{"formula": "Y6Ca2SrO12", "sg": "P-6", "case": "temperature: 300, mass of: Sr, mass: 137.3", "xc": "Boltzmann equation in r²SCAN, with Sr's mass set to 137.3", "average lattice thermal conductivity at 300 K (BTE, r2SCAN) with the atomic mass of one element changed [W/mK]": 1.73, "lattice thermal conductivity along the most conductive direction at 300 K (BTE, r2SCAN, atomic mass of one element changed) [W/mK]": 2.86, "smallest principal component of the lattice thermal conductivity tensor at 300 K from the Boltzmann transport equation with r²SCAN and a modified mass for one element [W/mK]": 1.17, "ratio of maximum to minimum directional lattice thermal conductivity at 300 K from the Boltzmann transport equation with r2SCAN and an altered atomic mass for one element": 2.44, "mean phonon thermal conductivity of the isotopically pure crystal at 300 K from the Boltzmann transport equation in r2SCAN, with the mass of one element altered [W/mK]": 1.74, "mean relative phonon linewidth at 300 K (BTE, r2SCAN, one element's mass changed) [%]": 6.46}
{"formula": "Ga2Si2O7", "sg": "C2/c", "case": "temperature: 300, grain: 50, mass of: O, mass: 70.0", "xc": "Boltzmann equation in r²SCAN, with O's mass set to 70", "average lattice thermal conductivity at 300 K (BTE, r2SCAN) with the atomic mass of one element changed [W/mK]": 6.54, "lattice thermal conductivity along the most conductive direction at 300 K (BTE, r2SCAN, atomic mass of one element changed) [W/mK]": 7.87, "smallest principal component of the lattice thermal conductivity tensor at 300 K from the Boltzmann transport equation with r²SCAN and a modified mass for one element [W/mK]": 5.55, "ratio of maximum to minimum directional lattice thermal conductivity at 300 K from the Boltzmann transport equation with r2SCAN and an altered atomic mass for one element": 1.42, "mean phonon thermal conductivity of the isotopically pure crystal at 300 K from the Boltzmann transport equation in r2SCAN, with the mass of one element altered [W/mK]": 6.58, "mean relative phonon linewidth at 300 K (BTE, r2SCAN, one element's mass changed) [%]": 1.12}
{"formula": "BeB2C2", "sg": "Pmmn", "case": "temperature: 300, mass of: Be, mass: 36.0", "xc": "Boltzmann equation in r²SCAN, with Be's mass set to 36", "average lattice thermal conductivity at 300 K (BTE, r2SCAN) with the atomic mass of one element changed [W/mK]": 51.66, "lattice thermal conductivity along the most conductive direction at 300 K (BTE, r2SCAN, atomic mass of one element changed) [W/mK]": 64.27, "smallest principal component of the lattice thermal conductivity tensor at 300 K from the Boltzmann transport equation with r²SCAN and a modified mass for one element [W/mK]": 32.18, "ratio of maximum to minimum directional lattice thermal conductivity at 300 K from the Boltzmann transport equation with r2SCAN and an altered atomic mass for one element": 2.00, "mean phonon thermal conductivity of the isotopically pure crystal at 300 K from the Boltzmann transport equation in r2SCAN, with the mass of one element altered [W/mK]": 56.80, "mean relative phonon linewidth at 300 K (BTE, r2SCAN, one element's mass changed) [%]": 0.83}
{"formula": "Li2EuGeS4", "sg": "I-42m", "case": "temperature: 300, mass of: Eu, mass: 61.7", "xc": "Boltzmann equation in r²SCAN, with Eu's mass set to 61.7", "remark": "without scattering by spins", "average lattice thermal conductivity at 300 K (BTE, r2SCAN) with the atomic mass of one element changed [W/mK]": 3.72, "lattice thermal conductivity along the most conductive direction at 300 K (BTE, r2SCAN, atomic mass of one element changed) [W/mK]": 4.02, "smallest principal component of the lattice thermal conductivity tensor at 300 K from the Boltzmann transport equation with r²SCAN and a modified mass for one element [W/mK]": 3.12, "ratio of maximum to minimum directional lattice thermal conductivity at 300 K from the Boltzmann transport equation with r2SCAN and an altered atomic mass for one element": 1.29, "mean phonon thermal conductivity of the isotopically pure crystal at 300 K from the Boltzmann transport equation in r2SCAN, with the mass of one element altered [W/mK]": 3.78, "r2SCAN phonon thermal conductivity in the a direction at 300 K from Boltzmann transport theory with one element's mass artificially altered [W/mK]": 4.02}
{"formula": "Al2GeTe", "sg": "I-42d", "case": "temperature: 300, mass of: Al, mass: 69.7", "xc": "Boltzmann equation in r²SCAN, with Al's mass set to 69.7", "average lattice thermal conductivity at 300 K (BTE, r2SCAN) with the atomic mass of one element changed [W/mK]": 13.52, "lattice thermal conductivity along the most conductive direction at 300 K (BTE, r2SCAN, atomic mass of one element changed) [W/mK]": 13.67, "smallest principal component of the lattice thermal conductivity tensor at 300 K from the Boltzmann transport equation with r²SCAN and a modified mass for one element [W/mK]": 13.21, "ratio of maximum to minimum directional lattice thermal conductivity at 300 K from the Boltzmann transport equation with r2SCAN and an altered atomic mass for one element": 1.04, "mean phonon thermal conductivity of the isotopically pure crystal at 300 K from the Boltzmann transport equation in r2SCAN, with the mass of one element altered [W/mK]": 13.87, "mean relative phonon linewidth at 300 K (BTE, r2SCAN, one element's mass changed) [%]": 0.77}
{"formula": "TiSiO4", "sg": "Cmmm", "case": "temperature: 300, mass of: Ti, mass: 178.5", "xc": "Boltzmann equation in r²SCAN, with Ti's mass set to 178.5", "average lattice thermal conductivity at 300 K (BTE, r2SCAN) with the atomic mass of one element changed [W/mK]": 25.00, "lattice thermal conductivity along the most conductive direction at 300 K (BTE, r2SCAN, atomic mass of one element changed) [W/mK]": 34.86, "smallest principal component of the lattice thermal conductivity tensor at 300 K from the Boltzmann transport equation with r²SCAN and a modified mass for one element [W/mK]": 19.32, "ratio of maximum to minimum directional lattice thermal conductivity at 300 K from the Boltzmann transport equation with r2SCAN and an altered atomic mass for one element": 1.80, "mean phonon thermal conductivity of the isotopically pure crystal at 300 K from the Boltzmann transport equation in r2SCAN, with the mass of one element altered [W/mK]": 25.84, "mean relative phonon linewidth at 300 K (BTE, r2SCAN, one element's mass changed) [%]": 1.51}
{"formula": "GaMg2AsN4", "sg": "Pmn21", "case": "temperature: 300, mass of: Mg, mass: 72.0", "xc": "Boltzmann equation in r²SCAN, with Mg's mass set to 72", "average lattice thermal conductivity at 300 K (BTE, r2SCAN) with the atomic mass of one element changed [W/mK]": 52.13, "lattice thermal conductivity along the most conductive direction at 300 K (BTE, r2SCAN, atomic mass of one element changed) [W/mK]": 57.84, "smallest principal component of the lattice thermal conductivity tensor at 300 K from the Boltzmann transport equation with r²SCAN and a modified mass for one element [W/mK]": 42.81, "ratio of maximum to minimum directional lattice thermal conductivity at 300 K from the Boltzmann transport equation with r2SCAN and an altered atomic mass for one element": 1.35, "mean phonon thermal conductivity of the isotopically pure crystal at 300 K from the Boltzmann transport equation in r2SCAN, with the mass of one element altered [W/mK]": 57.38, "mean relative phonon linewidth at 300 K (BTE, r2SCAN, one element's mass changed) [%]": 0.62}
{"formula": "ZnBe3Te4", "sg": "I-42m", "case": "temperature: 300, mass of: Zn, mass: 9.0", "xc": "Boltzmann equation in r²SCAN, with Zn's mass set to 9", "average lattice thermal conductivity at 300 K (BTE, r2SCAN) with the atomic mass of one element changed [W/mK]": 40.43, "lattice thermal conductivity along the most conductive direction at 300 K (BTE, r2SCAN, atomic mass of one element changed) [W/mK]": 41.48, "smallest principal component of the lattice thermal conductivity tensor at 300 K from the Boltzmann transport equation with r²SCAN and a modified mass for one element [W/mK]": 38.32, "ratio of maximum to minimum directional lattice thermal conductivity at 300 K from the Boltzmann transport equation with r2SCAN and an altered atomic mass for one element": 1.08, "mean phonon thermal conductivity of the isotopically pure crystal at 300 K from the Boltzmann transport equation in r2SCAN, with the mass of one element altered [W/mK]": 56.90, "mean relative phonon linewidth at 300 K (BTE, r2SCAN, one element's mass changed) [%]": 0.38}
{"formula": "Sn3BaO4", "sg": "P-62c", "case": "temperature: 300, mass of: Ba, mass: 226.0", "xc": "Boltzmann equation in r²SCAN, with Ba's mass set to 226", "average lattice thermal conductivity at 300 K (BTE, r2SCAN) with the atomic mass of one element changed [W/mK]": 3.25, "lattice thermal conductivity along the most conductive direction at 300 K (BTE, r2SCAN, atomic mass of one element changed) [W/mK]": 6.27, "smallest principal component of the lattice thermal conductivity tensor at 300 K from the Boltzmann transport equation with r²SCAN and a modified mass for one element [W/mK]": 1.73, "ratio of maximum to minimum directional lattice thermal conductivity at 300 K from the Boltzmann transport equation with r2SCAN and an altered atomic mass for one element": 3.62, "mean phonon thermal conductivity of the isotopically pure crystal at 300 K from the Boltzmann transport equation in r2SCAN, with the mass of one element altered [W/mK]": 3.28, "mean relative phonon linewidth at 300 K (BTE, r2SCAN, one element's mass changed) [%]": 2.73}
{"formula": "ordered Mg0.875Cd0.0625Zn0.0625O", "sg": "P4/mmm", "case": "temperature: 300, grain: 20, mass of: Cd, mass: 200.6", "xc": "Boltzmann equation in r²SCAN, with Cd's mass set to 200.6", "average lattice thermal conductivity at 300 K (BTE, r2SCAN) with the atomic mass of one element changed [W/mK]": 12.89, "lattice thermal conductivity along the most conductive direction at 300 K (BTE, r2SCAN, atomic mass of one element changed) [W/mK]": 13.68, "smallest principal component of the lattice thermal conductivity tensor at 300 K from the Boltzmann transport equation with r²SCAN and a modified mass for one element [W/mK]": 12.49, "ratio of maximum to minimum directional lattice thermal conductivity at 300 K from the Boltzmann transport equation with r2SCAN and an altered atomic mass for one element": 1.10, "mean phonon thermal conductivity of the isotopically pure crystal at 300 K from the Boltzmann transport equation in r2SCAN, with the mass of one element altered [W/mK]": 13.39, "mean relative phonon linewidth at 300 K (BTE, r2SCAN, one element's mass changed) [%]": 1.39}
{"formula": "Be4NaP3", "sg": "R-3m", "case": "temperature: 300, mass of: Na, mass: 6.9", "xc": "Boltzmann equation in r²SCAN, with Na's mass set to 6.9", "average lattice thermal conductivity at 300 K (BTE, r2SCAN) with the atomic mass of one element changed [W/mK]": 8.56, "lattice thermal conductivity along the most conductive direction at 300 K (BTE, r2SCAN, atomic mass of one element changed) [W/mK]": 11.38, "smallest principal component of the lattice thermal conductivity tensor at 300 K from the Boltzmann transport equation with r²SCAN and a modified mass for one element [W/mK]": 2.93, "ratio of maximum to minimum directional lattice thermal conductivity at 300 K from the Boltzmann transport equation with r2SCAN and an altered atomic mass for one element": 3.89, "mean phonon thermal conductivity of the isotopically pure crystal at 300 K from the Boltzmann transport equation in r2SCAN, with the mass of one element altered [W/mK]": 8.56, "mean relative phonon linewidth at 300 K (BTE, r2SCAN, one element's mass changed) [%]": 4.09}
{"formula": "Ga2S3", "sg": "R-3c", "case": "temperature: 300, mass of: Ga, mass: 114.8", "xc": "Boltzmann equation in r²SCAN, with Ga's mass set to 114.8", "average lattice thermal conductivity at 300 K (BTE, r2SCAN) with the atomic mass of one element changed [W/mK]": 2.57, "lattice thermal conductivity along the most conductive direction at 300 K (BTE, r2SCAN, atomic mass of one element changed) [W/mK]": 3.36, "smallest principal component of the lattice thermal conductivity tensor at 300 K from the Boltzmann transport equation with r²SCAN and a modified mass for one element [W/mK]": 2.18, "ratio of maximum to minimum directional lattice thermal conductivity at 300 K from the Boltzmann transport equation with r2SCAN and an altered atomic mass for one element": 1.54, "mean phonon thermal conductivity of the isotopically pure crystal at 300 K from the Boltzmann transport equation in r2SCAN, with the mass of one element altered [W/mK]": 2.58, "mean relative phonon linewidth at 300 K (BTE, r2SCAN, one element's mass changed) [%]": 4.11}
{"formula": "Ga2BiSe4", "sg": "P4/nnc", "case": "temperature: 300, mass of: Se, mass: 32.1", "xc": "Boltzmann equation in r²SCAN+rVV10, with Se's mass set to 32.1", "average lattice thermal conductivity at 300 K (BTE, r2SCAN) with the atomic mass of one element changed [W/mK]": 3.72, "lattice thermal conductivity along the most conductive direction at 300 K (BTE, r2SCAN, atomic mass of one element changed) [W/mK]": 5.75, "smallest principal component of the lattice thermal conductivity tensor at 300 K from the Boltzmann transport equation with r²SCAN and a modified mass for one element [W/mK]": 2.70, "ratio of maximum to minimum directional lattice thermal conductivity at 300 K from the Boltzmann transport equation with r2SCAN and an altered atomic mass for one element": 2.13, "mean phonon thermal conductivity of the isotopically pure crystal at 300 K from the Boltzmann transport equation in r2SCAN, with the mass of one element altered [W/mK]": 3.83, "mean relative phonon linewidth at 300 K (BTE, r2SCAN, one element's mass changed) [%]": 1.53}
{"formula": "RuCaO4", "sg": "P2/c", "case": "temperature: 300, grain: 50, mass of: Ca, mass: 24.3", "xc": "Boltzmann equation in r²SCAN, with Ca's mass set to 24.3", "remark": "without scattering by spins", "average lattice thermal conductivity at 300 K (BTE, r2SCAN) with the atomic mass of one element changed [W/mK]": 4.06, "lattice thermal conductivity along the most conductive direction at 300 K (BTE, r2SCAN, atomic mass of one element changed) [W/mK]": 4.97, "smallest principal component of the lattice thermal conductivity tensor at 300 K from the Boltzmann transport equation with r²SCAN and a modified mass for one element [W/mK]": 3.19, "ratio of maximum to minimum directional lattice thermal conductivity at 300 K from the Boltzmann transport equation with r2SCAN and an altered atomic mass for one element": 1.56, "mean phonon thermal conductivity of the isotopically pure crystal at 300 K from the Boltzmann transport equation in r2SCAN, with the mass of one element altered [W/mK]": 4.09, "r2SCAN phonon thermal conductivity in the a direction at 300 K from Boltzmann transport theory with one element's mass artificially altered [W/mK]": 4.06}
{"formula": "CoMgSrN2", "sg": "C2/m", "case": "temperature: 300, mass of: Mg, mass: 40.1", "xc": "Boltzmann equation in r²SCAN, with Mg's mass set to 40.1", "remark": "without scattering by spins", "average lattice thermal conductivity at 300 K (BTE, r2SCAN) with the atomic mass of one element changed [W/mK]": 7.61, "lattice thermal conductivity along the most conductive direction at 300 K (BTE, r2SCAN, atomic mass of one element changed) [W/mK]": 9.52, "smallest principal component of the lattice thermal conductivity tensor at 300 K from the Boltzmann transport equation with r²SCAN and a modified mass for one element [W/mK]": 6.07, "ratio of maximum to minimum directional lattice thermal conductivity at 300 K from the Boltzmann transport equation with r2SCAN and an altered atomic mass for one element": 1.57, "mean phonon thermal conductivity of the isotopically pure crystal at 300 K from the Boltzmann transport equation in r2SCAN, with the mass of one element altered [W/mK]": 7.66, "r2SCAN phonon thermal conductivity in the a direction at 300 K from Boltzmann transport theory with one element's mass artificially altered [W/mK]": 6.31}
{"formula": "ZnGeAsP", "sg": "Cc", "case": "temperature: 300, mass of: P, mass: 74.9", "xc": "Boltzmann equation in r²SCAN, with P's mass set to 74.9", "average lattice thermal conductivity at 300 K (BTE, r2SCAN) with the atomic mass of one element changed [W/mK]": 22.25, "lattice thermal conductivity along the most conductive direction at 300 K (BTE, r2SCAN, atomic mass of one element changed) [W/mK]": 23.07, "smallest principal component of the lattice thermal conductivity tensor at 300 K from the Boltzmann transport equation with r²SCAN and a modified mass for one element [W/mK]": 21.49, "ratio of maximum to minimum directional lattice thermal conductivity at 300 K from the Boltzmann transport equation with r2SCAN and an altered atomic mass for one element": 1.07, "mean phonon thermal conductivity of the isotopically pure crystal at 300 K from the Boltzmann transport equation in r2SCAN, with the mass of one element altered [W/mK]": 23.04, "mean relative phonon linewidth at 300 K (BTE, r2SCAN, one element's mass changed) [%]": 0.56}